First-principles data

Sn3Si3C4Ge2 in P3m1, -1% uniaxial strain along [1-100] | rev-vdW-DF2 | average transverse strain 0.256 %
SnCSi6 in No. 160, (0001) biaxial strain, ε = +1.5% | GGA-PBE | strain energy per atom 5.362 meV atom⁻¹ | average in-plane normal stress (+ tensile, − compressive) 2.984 GPa
SrCaFeBiO6 in F-43m | GGA-PBEsol | E_form -1.83 eV/atom
MgZnO2 in No. 166, (0001) biaxial strain, ε = -1% | rigid-ion Morse (force field) | average volume per atom 9.2 A^3/atom
Al2PAs in P3m1 | PET-OMat-S (machine-learned potential) | elastic stiffness constant C44 38.09 GPa | ν_H 0.256 | Vickers hardness (empirical model) 6.519 GPa | isotropic aggregate V_P 6.632 km/s | isotropic aggregate V_S 3.798 km/s | Debye temperature derived from elastic moduli 447.2 K
HfTaMoC3 in No. 15 | PET-MAD-S 1.6 (machine-learned potential) | average volume per atom 11.2 A^3/atom
Cd5Zn3S7Se in No. 156 | GGA-PBE | hole effective mass m_h* harmonically averaged over directions 0.456 mₑ
Co6PtNi in No. 187, uniaxial strain ∥ [11-20]: +2% | GGA-PBEsol | density of states N(E) averaged over approximately E_F ± 0.2 eV 0.702 states/eV per atom | near-E_F spin polarization -51.39 % | highest spin moment of any atom 1.697 μB | strain energy per atom 3.486 meV atom⁻¹ | tension-positive uniaxial stress 4.946 GPa
HfTi2VO8 in No. 6 | GGA-PBEsol | average volume per atom 10.7 A^3/atom
Sn2BiNbO6, atomically thin sheet | r²SCAN | ionization energy 5.82 eV
IrSTe in No. 8 | GGA-PBE (remark: doubtful: it includes the strain energy of another functional's geometry) | E_form -0.19 eV/atom
Bi4S3Te3, atomically thin sheet, uniaxially strained in-plane by +3%, normal to a shortest lattice vector | GGA-PBE | hole effective mass m_h* harmonically averaged over directions 0.679 mₑ
Al3PAs2 in P3m1, +1.5% biaxial strain in the (11-20) plane | HSE06@PBE | calculated band-gap energy 1.95 eV
AlB3N4 in No. 44 | r²SCAN (remark: doubtful) | hole effective mass m_h* harmonically averaged over directions 1.062 mₑ
TaNb3C2N2 in No. 25, (001) biaxial strain, ε = +1% | LAK | calculated band-gap energy 0.00 eV
KLiO2 in No. 194 | GGA-PBEsol (remark: doubtful) | hole effective mass m_h* harmonically averaged over directions 2.286 mₑ
Sc3In2AlN6 in No. 156 | revTPSS | m_e* 0.39 mₑ
PbSi3C4 in No. 156 | MACE-MPA-0 (machine-learned potential) | average volume per atom 12.4 A^3/atom
SnMoSe4 in No. 10 | r2SCAN+rVV10 | density of states N(E) averaged over approximately E_F ± 0.2 eV 0.497 states/eV per atom
CuInW2O8 in P2, +2% uniaxial strain along [001] | PET-OMAD-S+D3(BJ) (machine-learned potential) | strain energy per atom 2.424 meV atom⁻¹ | tension-positive uniaxial stress 3.378 GPa
Lu2ScAlO6 in No. 87, at p = 4 GPa | r²SCAN | length of lattice vector a 5.325 angstrom | unit cell dimension c 7.578 angstrom | mass per unit volume 8.004 g cm⁻³ | average nearest-neighbor distance 1.956 angstrom | shortest center-to-vertex distance in the O coordination polyhedron 1.808 angstrom | longest center-to-vertex distance in the O coordination polyhedron 2.300 angstrom
Ba2TiSnO6 in No. 123, +1.5% (001) biaxial strain, out-of-plane dimension fixed | rigid-ion Morse (force field) | strain energy per atom 6.518 meV atom⁻¹ | average in-plane normal stress (+ tensile, − compressive) 4.978 GPa
Mo4S5Se3 in No. 6 | GW (G0W0@PBE) | calculated minimum direct energy gap 1.541 eV
Ge2SbBiTe5 in No. 156 | GW (G0W0@PBE) | calculated band-gap energy 0.53 eV